Calculated properties

| Crystal | Space group | Case | Functional | Remark | Result |
|---|---|---|---|---|---|
| cubic triniobium aluminide | Pm-3n, No. 223 | random distribution of niobium vacancies, 6.2 per 100 lattice sites, or 8% of the Nb sites | GGA-PBEsol | - | typical distance from Al to the nearest Al 4.35 Å; typical distance from Al to the nearest Nb 2.80 Å; typical distance from Nb to the nearest Nb 2.57 Å |
| amorphous gallium zinc oxide with an atomic Ga:Zn ratio of 1:2 | - | Zn atom (bonded to 3 O at 1.87 to 1.95 Å), defect-free, quenched sample 4 | r²SCAN with semicore states | such values missed their lab check; a learned potential made the glass | quadrupole coupling C_Q of ⁶⁷Zn 50.1 MHz |
| the sublimation In2(C2H6NO)2(Et)4(s) → In2(C2H6NO)2(Et)4(g) (C2H6NO has SMILES NCC[O-]) | - | molecular crystal, space group P21/c, 2 formula units per primitive cell, hypothetical packing copied from the Al analogue | r²SCAN+rVV10//rev-vdW-DF2 | the same calculation in rev-vdW-DF2 missed its lab check on differences between like compounds | static sublimation energy (no vibrations) 133.2 kJ/mol; sublimation enthalpy at 298 K 129.5 kJ/mol |
| monoclinic tungsten(VI) oxide | P21/c, No. 14 | point defect Pt_{i}, in the growth that favours it most, with chemical potentials relative to the elements of 0 eV for Pt | r²SCAN with HSE06 band edges | a lower state may be missing; an unsure finite-size correction; not checked against measurements | formation energy with Fermi level at valence band top (charge +6) -7.51 eV; formation energy with Fermi level at valence band top (charge +5) -7.05 eV |
| gaseous Ni(EtCp)(CH3) | - | - | ωB97X-D3(BJ) | - | dipole moment 1.35 D |
| Be-doped antipolar orthorhombic Pbca Hf0.5Zr0.5O2 with 3.12% Be on the cation sites and 1.56% charge-compensating O vacancies on the O sites | - | clamped to the polar phase's (111) plane at 0% biaxial strain, in its own lowest orientation, one quasi-random Zr16Hf15BeO63 cell | r²SCAN+rVV10 | not checked against measurements | shortest edge of the pseudocubic cell 5.023 Å; middle edge of the pseudocubic cell 5.082 Å; longest edge of the pseudocubic cell 5.250 Å |
| a 4-atom Pd cluster on monolayer 1T-HfS2 | - | unreacted with the surface | GGA-PBEsol | the same calculation in r2SCAN+rVV10 missed its lab check | energy of the heaped or upright form less the flat-lying form 1.64 eV |
| amorphous In-Ga oxide (In:Ga = 3:1) | - | metal with the most spin at an O vacancy holding one H (charge 0; with one electron trapped on metals) | LAK on r²SCAN geometries | not checked against measurements; a learned potential made the glass; the isotropic part lacks core polarization; such forms are almost never the stable ones; most sites may ionize in a larger cell | isotropic ¹¹⁵In hyperfine coupling (mean over 4 sites where that is In) 4394 MHz; isotropic ¹¹⁵In hyperfine coupling (lowest of 4 sites where that is In) 2520 MHz; isotropic ¹¹⁵In hyperfine coupling (highest of 4 sites where that is In) 7021 MHz; scatter (1σ) of the isotropic ¹¹⁵In hyperfine coupling (over 4 sites where that is In) 1892 MHz |
| 6-layer stack of BN in Ab Bc Ab Ca Bc Ca stacking | - | sites lettered from the bottom, anions in capitals | r²SCAN+rVV10 | not checked against measurements | share of the conduction band minimum on layer 5 from the bottom 4 %; share of the conduction band minimum on layer 6 from the bottom 0.00 % |
| Mg(C5H5)2/Al(111) (clean surface) | - | coverage 0.91 per nm², intact | vdW-DF2 | the same calculation in r2SCAN+rVV10 missed its lab check | adsorption energy (negative if bound) -0.47 eV |
| N_O near the SiO2/Al0.25Ga0.75N polar-face interfaces | - | 2.2 Å into the amorphous SiO2 from interface 1, the metal face, (0001), of Al0.25Ga0.75N against SiO2, at a site bonded to 2 Si | HSE | one site in one model; includes a wider rearrangement of the stack; this method missed its lab check | vertical level above valence band of Al0.25Ga0.75N (charge +2 to +1) 2.24 eV; relaxation energy after the vertical transition (charge +2 to +1) 1.39 eV; vertical level above valence band of Al0.25Ga0.75N (charge +1 to +2) -0.34 eV; relaxation energy after the vertical transition (charge +1 to +2) 1.19 eV; mass-weighted displacement ΔQ between the charge states (+2/+1) 2.4 amu^½ Å |
| SiFCH3 on Si-terminated HfSi(210) (b < c < a setting) | - | - | optB88-vdW//rev-vdW-DF2 | the same calculation in rev-vdW-DF2 missed its lab check | formation energy (against CH4(g), SiH4(g), HF(g) and H2(g)) -1.66 eV |
| zinc-blende Si0.5Ge0.5 | F-43m, No. 216 | point defect S_{Si}, an ordered alloy, charge +1, spin 1/2, about Td symmetry, nucleus: Ge with 4 Si at 2.40 Å, 6.69 Å from the atom with the most spin, mean of 12 alike | PBEsol on HSE06 geometries | the isotropic part lacks core polarization | isotropic ⁷³Ge hyperfine coupling a -3.67 MHz; axial ⁷³Ge hyperfine coupling b (A∥ = a + 2b) -0.01 MHz |
| beta-gallium(III) oxide | C2/m, No. 12 | Ti_{Ga}-V_{O} pair, on the Ga site with 6 O neighbours at a mean 2.00 Å and the O site with 3 Ga neighbours at a mean 1.87 Å, net spin 1 μB at charge +2 and 0 μB at charge +1, in a metastable form at charge +2 | DD-r²SCAN | one charge is never the lowest (negative U); the pair isn't bound at some charges | mass-weighted displacement ΔQ between the charge states (+2/+1) 3.65 amu^½ Å; largest displacement of an atom between the charge states (+2/+1) 0.27 Å |
| pseudomorphic Si0.5Ge0.5/Si(001) | - | Ge atom (bonded to 3 Si at 2.40 to 2.67 Å and 1 Ge at 2.52 Å; 2.1 Å from the defect's centre; 6.0 Å into the Si0.5Ge0.5 from the interface) at a Ge vacancy (charge -2; 4.9 Å into the Si0.5Ge0.5 from the interface) in a stack | PBEsol ΔSCF on HSE06 geometries | atoms' shifts narrowly missed their lab check; one small model of the interface | core-level Ge 2p binding-energy shift (relative to the same atom without the defect) -0.77 eV; initial-state part of the Ge 2p shift (relative to the same atom without the defect) -0.65 eV; final-state (screening) part of the Ge 2p shift (relative to the same atom without the defect) -0.12 eV |
| sinoite (disilicon dinitride oxide) | - | point defect Ni_{Si}, net spin 5 μB at charge +1 and 4 μB at charge 0 | HSE | the spin is unsure; such energies were too low in their lab check | vertical emission energy if radiative (electron capture at charge +1) 5.40 eV; vertical photoionization energy (hole release from charge +1) 1.20 eV |
| the first intermediate in the aqueous cleavage of the Si-H bond of SiH2(NH2)-H (a cluster model of hydrogen-rich nitride or polysilazane) by HF2⁻ | - | 3 further explicit waters, etchant at 1 mol/L, associative path; at this point: adduct | ωB97M-V/SMD//B3LYP-D4 | - | Si-H Wiberg bond order (bond to the leaving group) 0.91; intrinsic atomic orbital charge on the central Si 1.02 e; intrinsic atomic orbital charge on the leaving H -0.19 e; Si-F Wiberg bond order (new bond) 0.43 |
| a-InGaZnO4 surface at a coverage of 6.9 OH/nm² | - | band of the O-H stretch of hydrogen-bonded OH bonded to two Zn (one mode per cell) at the reacting site before the step O-AlCl2* + H2O → O-AlCl(OH)* + HCl (earlier: AlCl3 monomer binds at O-H and loses Cl as HCl), 1.2 nm² cell | rev-vdW-DF2 | not checked against measurements; one small patch, and a learned potential made the glass | infrared intensity (per cell, field normal to the surface) 21 km/mol |
| m-zirconium dioxide | - | Y_{Zr}-V_{O} pair, charge 0, spin 1/2, on the O site with 3 Zr at a mean 2.09 Å, about C1 symmetry, nucleus: Zr with 6 O at 2.04 to 2.26 Å, with the most spin | DD-PBE0 on HSE06 geometries | - | net spin on the atom (in its Voronoi cell) 0.305 electrons |
| tetragonal PbTiO3 | P4mm | Ag on Pb's site | r²SCAN with HSE06 band edges + a polaron self-interaction correction | less sure for a partly filled d or f shell; a charge may not be stable; the host's gap is unsure; this method missed its lab check | transition level above valence band (0/-1) 0.54 eV; transition level below conduction band (0/-1) 2.52 eV |
| zircon (ZrSiO4) | - | V_{O}-H_{i} pair, charge -2, spin 1/2, about C1 symmetry, nucleus: O with 1 Si at 1.62 Å and 2 Zr at 2.19 to 2.21 Å, 3.71 Å from the atom with the most spin | HSE | - | isotropic ¹⁷O hyperfine coupling a -6.46 MHz; axial ¹⁷O hyperfine coupling b (A∥ = a + 2b) -2.16 MHz; quadrupole coupling eQVzz/h of ¹⁷O -2.79 MHz; field-gradient asymmetry η 0.87; net spin on the atom (in its Voronoi cell) 0.037 electrons; net s spin on the atom (in its PAW sphere) 0.001 electrons |
| clean Ta(110) | - | surface Ta atom (bonded to 10 Ta, and to B and Cl of the adsorbate; 0.1 Å above the adsorbate-free surface's top heavy atom; Ta-Ta 2.77 to 3.39 Å, Ta-adsorbate B 2.23 Å, Ta-adsorbate Cl 2.54 Å) beside reacted BCl3 (split into BCl (on Ta) and 2 × Cl (on Ta)), coverage 0.81 per nm² | r²SCAN ΔSCF on r²SCAN+rVV10 geometries | its lab check passed, but had no case like this; other products may be lower | core-level Ta 4f7/2 binding energy (from the Fermi level, calibrated to one measured line) 21.84 eV; core-level Ta 4f7/2 binding-energy shift (relative to the substrate's own line) 0.28 eV; initial-state part of the Ta 4f7/2 shift (relative to the substrate's own line) 0.26 eV; final-state (screening) part of the Ta 4f7/2 shift (relative to the substrate's own line) 0.02 eV |
| cubic nickel disilicide | Fm-3m, No. 225 | vacancy-mediated migration of Co, starting from Co on Si's site and a vacancy of Si, whose lowest pair has Co moved to Ni's site | r²SCAN | - | Bader charge of Co (at the transition state) 0.23 e; magnetic moment of Co (at the transition state) 1.70 μB; relaxation volume (at the transition state) -10.2 Å³; shortest Co-Ni distance (at the transition state) 2.41 Å; shortest Co-Si distance (at the transition state) 2.45 Å |
| cubic copper | Fm-3m, No. 225 | atomic I_ads on the (100) face, unreconstructed, with the step along [011], on the vicinal (9 -1 1) surface with terraces 11.4 Å wide, one I per 7.6 Å of step, with I at the step, bonded to 2 Cu of the terrace, 1 Cu of the step's edge and 2 Cu of the step's foot | RPBE on rescaled PBEsol geometries | not checked against measurements | energy relative to its best terrace site 0.19 eV |
| B/La co-doped zinc-blende AlN (4.17% B and 4.17% La, as fractions of cation sites) | - | stress-free, one quasi-random Al44B2La2N48 cell | r²SCAN | the same calculation in HSE06 missed its lab check | theoretical band gap (counting any defect levels) 3.27 eV |
| single Ga-for-Ni substitution 1.6 Å under the mixed Ni–Si termination of NiSi(010) | - | axes b < a < c | BEEF-vdW on rescaled rev-vdW-DF2 geometries | the same calculation in rev-vdW-DF2 missed its lab check on pure metals; metastable, as a structure with a displaced host atom lies lower | substitution energy (Ga taken from gaseous GaH3 minus 3/2 H2, Ni returned to ferromagnetic solid Ni) 0.55 eV; segregation energy (from the like site 5.0 Å deep, negative if this site is favored) -0.49 eV |
| a shorted capacitor of tetragonal (P4mm) PbTiO3 (001) on SrO-ended SrRuO3(001) and under Pt(001) | - | 17 cation planes thick, ending in TiO2, cubic perovskite SrRuO3 and fcc Pt strained to fit the film, abrupt single-domain model, polarized away from the top interface | PBEsol on r²SCAN+rVV10 geometries | not checked against measurements; carriers spilled into the film in r2SCAN+rVV10, so barriers and fields reflect a pinned band edge, not the interface | out-of-plane electric field in the film (negative if it opposes the polarization) -2.7 MV/cm |
| aluminum-containing Σ = 7 (321)[-111] symmetrical tilt boundary in face-centred cubic Ir | - | substituting for Ir, 3.62 solute atoms per nm² | PBEsol + SOC + Landauer transport | the same calculation in r2SCAN missed its lab check on pure metals' clean boundaries; the solute changed the boundary's structure; may not be converged | specific resistance added to the clean boundary's 0.11 fΩ m²; specific resistance 0.853 fΩ m²; mean electron reflection probability 62.0 %; Landauer conductance per area 0.7266 ×10¹⁵ S/m² |
| orthorhombic Hf0.5Zr0.5O2(100) on amorphous SiO2 | - | Zr atom (bonded to 6 O at 2.02 to 2.32 Å; 2.2 Å from the defect's centre; 6.3 Å into the orthorhombic Hf0.5Zr0.5O2 from the interface) at an O vacancy (charge 0; 4.5 Å into the orthorhombic Hf0.5Zr0.5O2 from the interface) in a stack | HSE06 ΔSCF | atoms' shifts narrowly missed their lab check; one small model of the interface; the alloy is an ordered stand-in | core-level Zr 3d binding-energy shift (relative to the mean line inside the orthorhombic Hf0.5Zr0.5O2 without the defect) -0.94 eV |
| amorphous In-Ga oxide (In:Ga = 1:2) | - | Ga atom (bonded to 4 O at 1.81 to 1.87 Å), defect-free, quenched sample 7 | LAK on r²SCAN geometries | such values missed their lab check; a learned potential made the glass | quadrupole coupling C_Q of ⁷¹Ga -15.1 MHz |
| gas-phase dissociative ionization e⁻ + Ga(MeCp)Me → Ga(MeCp)⁺ + CH3 + 2 e⁻ | - | - | CCSD(T)//ωB97X-D3(BJ) | not checked against measurements | thermochemical threshold energy at 0 K 8.26 eV |
| tetragonal Ru2Al3 | I4/mmm, No. 139 | point defect Mn_{Al}, the lowest of the inequivalent sites, rich limits set by the pure elements or spontaneous vacancies, ignoring other compounds | optB86b-vdW on r²SCAN geometries | not checked against measurements | solution energy (Ru-rich, Mn from bulk Mn) 0.11 eV; solution energy (Al-rich, Mn from bulk Mn) 1.22 eV |